Computed values

transition-state theory on rev-vdW-DF2//r2SCAN+rVV10 (no better than guessing on published processes) gives the initial uptake of tetrakis(dimethylamido)molybdenum with no inhibitor on amorphous Si3N4 surface with 4.3 NH2 and 4.3 NH groups per nm², as against an amorphous SiO2 surface with 4.1 OH groups per nm² (under 10 Pa of precursor) (remark: this method missed its lab check on sticking probabilities; first steps on ideal surfaces, not a film's selectivity; one patch of a glass that a learned potential made; the reference surface relaxed to a lower form; the slab has a lower form; this approach missed its lab check on selectivity; uptake on SiO2 may be too high) a log10 of the uptake rate ratio of Si3N4 to SiO2 at 150 °C of -7.3, a log10 of the uptake rate ratio of Si3N4 to SiO2 at 250 °C of -7.2 and a log10 of the uptake rate ratio of Si3N4 to SiO2 at 350 °C of -7.1.